Calculated properties

Within r2SCAN meta-GGA, Sr₃Rh₃Zn [Cmcm] is found to have a zinc electric field gradient (V_zz) of 8.39 ×10²¹ V/m², a quadrupole asymmetry parameter for zinc of 0.92, a magnitude of e²qQ/h at the Zn site of 24.7 MHz and a Zn NQR frequency ν_NQR (highest line) of 6.63 MHz. Within r2SCAN meta-GGA, Sc₆MoAs₂ [P6̄2m] is found to have a Sc 3d PDOS at E_F (states/eV/Sc atom) of 0.59, a Mo 4d PDOS at E_F (states/eV/Mo atom) of 0.084, an As 4s PDOS at E_F (states/eV/As atom) of 0.007 and an As 4p PDOS at E_F (states/eV/As atom) of 0.065. Ba₂Sc₂O₅ [C2/c] was studied in r2SCAN meta-GGA, where its distance to the convex hull equals 145 meV per atom, its atomisation energy per atom equals 6.22 eV per atom and its ρ equals 4.66 g/cc. Rb₂AuInBr₆ [P1] was studied in r2SCAN+rVV10, where its number of 5p electrons per indium atom in filled states equals 1.5, its number of 4p electrons per bromine atom in filled states equals 5.5 and its barycentre of the filled part of the Br 4p band referenced to the valence band edge E_v equals -1.54 eV. Within r2SCAN meta-GGA, Ca₂GaGe [Amm2] is found to have a magnitude of e²qQ/h at the Ge site of 18.3 MHz and a Ge NQR frequency ν_NQR (highest line) of 2.83 MHz. Within r2SCAN+rVV10, K₅SnSb₃ [P2₁/c] is found to have a m_e* (DOS) of 3.6 m0, a N_C (300 K) of 1.7e+20 cm⁻³, an E_CB2 − E_CB1 of 0.00 eV, a valence-band hole effective mass of 0.93 m0, a density-of-states mass m_d* for holes of 1.3 m0 and an effective density of states in the valence band at room temperature of 3.5e+19 cm⁻³. Within r2SCAN meta-GGA, NH6PO4 [I-42d] is found to have an oxygen electric field gradient (V_zz) of 9.16 ×10²¹ V/m², a quadrupole asymmetry parameter for oxygen of 0.56, a magnitude of e²qQ/h at the O site of 5.67 MHz and an O NQR frequency ν_NQR (highest line) of 1.61 MHz. RbTlCu₂I₄ [I222] was studied in r2SCAN+rVV10 shifted to the HSE06 gap, where its n (E ∥ a, λ = 589 nm) equals 2.24, its RI at 589 nm (along b) equals 2.19 and its real part of the refractive index for E ∥ c at 589 nm equals 2.19. Cs₂RbHgF₅ [Immm] was studied in r2SCAN meta-GGA, where its formation enthalpy equals -2.46 eV per atom. TiFe6Ge6 [P6/mmm] was studied in r2SCAN meta-GGA, where its average Bader volume of Ti equals 11.1 Å3, its average Bader volume of Fe equals 11.2 Å3 and its average Bader volume of Ge equals 16.4 Å3. La₂PdGe₃ [Imm2] was studied in r2SCAN meta-GGA, where its elastic stiffness constant C11 equals 97.0 GPa, its elastic stiffness constant C12 equals 64.7 GPa, its elastic stiffness constant C13 equals 62.2 GPa, its elastic stiffness constant C22 equals 142 GPa, its elastic stiffness constant C23 equals 55.0 GPa and its elastic stiffness constant C33 equals 178 GPa. Within r2SCAN+U+rVV10, KAgCoCl₆ [C2] is found to have a conduction-band effective mass along a of 10 m0 and an electron effective mass along b of 12 m0. RbSc(SeO3)(SeO4) [R-3m] was studied in r2SCAN shifted to the HSE06 gap, where its ordinary refractive index at 589 nm equals 1.76 and its real part of the refractive index for E ∥ c at 589 nm equals 1.67. Within r2SCAN meta-GGA, FePd6Au3 [P21/m] is found to have a DOS at the Fermi level of 0.54 per eV per atom. PdTiSe2 [P21/c] was studied in HSE06 hybrid DFT, where its theoretical E_g^dir equals 0.46 eV, its theoretical band gap in the presence of spin-orbit coupling equals 0.46 eV and its theoretical spin-orbit-corrected direct band-gap energy equals 0.46 eV. Within r2SCAN meta-GGA, TmMn₂Ge₂ [I4/mmm] (remark: 4f moments left out) is found to have a relative change in magnetic moment per unit volumetric strain, (dM/M)/(dV/V) of 0.75 and a bulk modulus under hydrostatic loading of 87.2 GPa.